| crystal | system | method | ground-state Bader charge of W [e] | Bader charge on W in the core-hole state, including the charge of the hole [e] |
|---|---|---|---|---|
| bare W(110) slab | surface W atom (bonded to 10 W, and to C of the adsorbate; level with the adsorbate-free surface's top heavy atom) beside intact adsorbed EtCOOH, at a coverage of 0.88/nm² | r2SCAN on r2SCAN+rVV10 geometries | 0.23 | -0.35 |